DFT results

Calculations on PdBaP<sub>2</sub> in Cmcm, no. 63 with r²SCAN yield an imaginary part of the interband dielectric function at 3 eV of 7.0 and an imaginary part of the interband dielectric function at 5 eV of 6.8.
Calculations on Hg<sub>2</sub>AgLiBr<sub>6</sub> in R-3, no. 148 with r²SCAN+rVV10 yield a highest ν<sub>NQR</sub>(Br) of 132 MHz.
Calculations on Ga<sub>2</sub>PdSrGe in Cmcm, no. 63 with r²SCAN yield a C<sub>11</sub> of 108 GPa, a C<sub>12</sub> of 62.2 GPa, a C<sub>13</sub> of 58.2 GPa, a C<sub>22</sub> of 125 GPa, a C<sub>23</sub> of 43.7 GPa and a C<sub>33</sub> of 117 GPa.
Calculations on Ir<sub>2</sub>Ta<sub>2</sub>La in I4/mmm, no. 139 with r²SCAN yield a real permittivity ε′ at 633 nm of 6.9 and an imaginary part of the dielectric constant at a wavelength of 633 nm of 21.
Calculations on niobium oxide diiodide (NbOI<sub>2</sub>) in C2, no. 5 with r²SCAN+rVV10 yield a m<sub>h</sub>* (∥ c) of 1.2 m_0, an effective hole mass m<sub>h</sub> along the reciprocal axis a* of 3.1 m_0 and a m<sub>h</sub>* along b of 30 m_0.
Calculations on ZnYFrPo<sub>3</sub> in Cmcm, no. 63 with r²SCAN+rVV10 yield an average Bader charge of Fr of 0.76 e, an average Bader charge of Y of 1.81 e, an average Bader charge of Zn of 0.42 e and an average Bader charge of Po of -1.00 e.
Calculations on Co<sub>12</sub>Y<sub>2</sub>As<sub>7</sub> in P-6, no. 174 with r²SCAN yield a mean atomic volume of 13.3 Å³ per atom.
With r²SCAN+U, we obtain for Au<sub>2</sub>NiGeO<sub>4</sub> in P2/m, no. 10 a formation energy from the elements of -1.08 eV atom⁻¹.
Calculations on Ga<sub>3</sub>IrNi<sub>4</sub>Y<sub>2</sub> in P-4m2, no. 115 with r²SCAN yield an electronic density of states at the Fermi level N(E<sub>F</sub>) of 0.77 per eV per atom.
With r²SCAN + SOC, we obtain for KCuS<sub>2</sub>O<sub>8</sub> in P-1, no. 2 a spin splitting ΔE<sub>VB</sub> of 0.00 meV, a valence-band spin-splitting coefficient α of 0.00 eV Å, a spin-orbit-induced spin splitting in the conduction band of 0.00 meV and a spin-splitting parameter α of the conduction band of 0.00 eV Å.
Calculations on Ba4GeSI2 in P2/m with r²SCAN+rVV10 yield an electric field gradient V<sub>zz</sub> at Ge of 3.09 ×10²¹ V/m², an asymmetry parameter of the electric field gradient at Ge of 0.26, a size of the Ge NMR quadrupolar coupling C<sub>Q</sub> of 14.6 MHz, a highest ν<sub>NQR</sub>(Ge) of 2.42 MHz, an electric field gradient V<sub>zz</sub> at S of -1.47 ×10²¹ V/m² and an asymmetry parameter of the electric field gradient at S of 0.34.
With HSE, we obtain for TbFe(CN)6·4H2O in Cmcm (remark: 4f levels left out) a computed minimum direct band gap of 3.00 eV.
Calculations on KVH<sub>2</sub>P<sub>2</sub>O<sub>6</sub> in Cmc2<sub>1</sub>, no. 36 with r²SCAN+U yield an average Bader charge of K of 0.90 e, an average Bader charge of V of 2.08 e, an average Bader charge of H of -0.58 e, an average Bader charge of P of 3.68 e and an average Bader charge of O of -1.53 e.
With r²SCAN, we obtain for Pa<sub>3</sub>Li<sub>4</sub>S<sub>8</sub> in C2, no. 5 a b-axis electron effective mass of 26 m_0 and a conduction-band effective mass at 26° from the normal to the (001) plane of 40 m_0.
Calculations on RaSr3Co4O12 in P1 with r²SCAN+U yield a m<sub>e</sub>* at 14° from a of 9.3 m_0 and an effective mass m<sub>n</sub>* for electrons 8° away from [111] of 26 m_0.
Calculations on Ba2Pd4Ge3Bi in P-4m2 with r²SCAN yield a DOS at E<sub>F</sub> with SOC of 0.51 per eV per atom.
With r²SCAN, we obtain for AlCrIr<sub>2</sub> in I4/mmm, no. 139 (remark: metallic, and in good metals electrons carry most of the heat) a ratio of bulk to shear moduli (K/G) of 1.86, a longitudinal speed of sound of 5.53 km/s, a S-wave velocity V<sub>S</sub> of 3.09 km/s, an average speed of sound of 3.44 km/s, a Debye characteristic temperature of 429 K and a minimum lattice thermal conductivity of 1.1 W m-1 K-1.
With r²SCAN, we obtain for AgCoLa<sub>2</sub> in P2<sub>1</sub>/m, no. 11 an incompressibility of 43 GPa.
Calculations on In<sub>8</sub>CoCa<sub>2</sub> in P4/mmm, no. 123 with r²SCAN yield a mean atomic volume of 23.6 Å³ per atom.
With r²SCAN, we obtain for Zn<sub>4</sub>Hf<sub>3</sub>Sc in Pmmm, no. 47 an imaginary part of the interband dielectric function at 0.5 eV of 12, an imaginary part of the interband dielectric function at 0.75 eV of 21, an imaginary part of the interband dielectric function at 1 eV of 28, an imaginary part of the interband dielectric function at 1.25 eV of 26, an imaginary part of the interband dielectric function at 1.5 eV of 28 and an imaginary part of the interband dielectric function at 2 eV of 25.
With r²SCAN, we obtain for Cu<sub>2</sub>Pt<sub>9</sub>W in P4/mmm, no. 123 a Fermi-level DOS projected onto W 5d orbitals (per eV per W atom) of 1.06, a Fermi-level DOS projected onto Pt 5d orbitals (per eV per Pt atom) of 0.90 and a Fermi-level DOS projected onto Cu 3d orbitals (per eV per Cu atom) of 0.40.
With r²SCAN+rVV10, we obtain for CuKTe in P6<sub>3</sub>/mmc, no. 194 an ab-plane effective electron mass of 0.12 m_0 and a m<sub>e</sub>* along c of 0.41 m_0.
Calculations on NiTi<sub>2</sub> in I4/mcm, no. 140 with r²SCAN yield an electric field gradient V<sub>zz</sub> at Ti of -1.82 ×10²¹ V/m², an asymmetry parameter of the electric field gradient at Ti of 0.80, a size of the Ti NMR quadrupolar coupling C<sub>Q</sub> of 10.9 MHz, a highest ν<sub>NQR</sub>(Ti) of 2.17 MHz, an electric field gradient V<sub>zz</sub> at Ni of -0.30 ×10²¹ V/m² and an asymmetry parameter of the electric field gradient at Ni of 0.00.
Calculations on CoNi<sub>3</sub>Ca<sub>4</sub>Si<sub>8</sub>O<sub>24</sub> in P2, no. 3 with r²SCAN+U yield a computed E<sub>gap</sub> of 3.83 eV.